First-principles data

r2SCAN meta-GGA predicts that MgVB4 [Pmmm] (NSP calculation) has a heat of formation of -0.46 eV/atom.

DFT (PBE) predicts that Eu2Zn2S3F2 [I-4m2] has a heat of formation of -2.06 eV/atom.

r2SCAN meta-GGA predicts that ScRh2Cu [Fm-3m] has a heat of formation of -0.51 eV/atom.

r2SCAN meta-GGA predicts that Tl2MgCl4 [Pbam] has a heat of formation of -1.61 eV/atom.

DFT (PBE) gives Nb4Ru [I4/m] a heat of formation of -0.17 eV/atom.

r2SCAN meta-GGA gives Ba3SrI4F4 [P4mm] a heat of formation of -3.17 eV/atom.

r2SCAN meta-GGA gives LaCoPO [P4/nmm] a heat of formation of -2.09 eV/atom.

rev-vdW-DF2 gives NaBiS2 (sodium bismuth disulfide) [C2/c] a heat of formation of -0.79 eV/atom.

r2SCAN meta-GGA predicts that KTi2F7 [I4/mmm] has a heat of formation of -3.52 eV/atom.

DFT (PBE) predicts that LiAl2B6 [P6/mmm] has a heat of formation of -0.12 eV/atom.

r2SCAN+rVV10 predicts that TeO2 (tellurium(IV) oxide) [Fdd2] has a heat of formation of -1.10 eV/atom. Measurements on TeO2 (P41212) find a formation enthalpy of -77.69 kcal/mol (298 K).

HSE06 hybrid DFT gives NaCuHf2Se5 [Cmcm] a heat of formation of -1.33 eV/atom.

HSE06 hybrid DFT gives Rb2BaAs2 [P63/mmc] a heat of formation of -0.71 eV/atom.

r2SCAN+rVV10 predicts that NiFeO3(OH) [Pc] has a heat of formation of -1.22 eV/atom.

r2SCAN meta-GGA predicts that La2Ta4O13 [I4/mmm] has a heat of formation of -3.28 eV/atom.

DFT (PBE) predicts that VFeSb [P-3m1] (NSP calculation) has a heat of formation of 0.09 eV/atom.

HSE06 hybrid DFT gives LaTaON2 (lanthanum tantalum oxynitride) [Ima2] a heat of formation of -2.07 eV/atom.

r2SCAN meta-GGA gives tetragonal calcium titanium oxide a heat of formation of -3.44 eV/atom. In the lab, CaTiO3 (Pnma) shows a formation enthalpy of -1660.6 kJ/mol (298 K).

r2SCAN+rVV10 predicts that Li3Ni2Mn3O8 [R-3] has a heat of formation of -1.95 eV/atom.

r2SCAN+U predicts that BaCeF6 [Cmme] has a heat of formation of -4.12 eV/atom.

r2SCAN+rVV10 gives RbNi(SeH)Se [Pnma] a heat of formation of -0.55 eV/atom.

r2SCAN meta-GGA gives Cs8Te3 [Pm-3m] a heat of formation of -0.98 eV/atom.

r2SCAN meta-GGA predicts that SrCdZn [P-6m2] has a heat of formation of -0.28 eV/atom.

r2SCAN+rVV10 predicts that CsSc(SeO3)2 [P63mc] has a heat of formation of -1.83 eV/atom.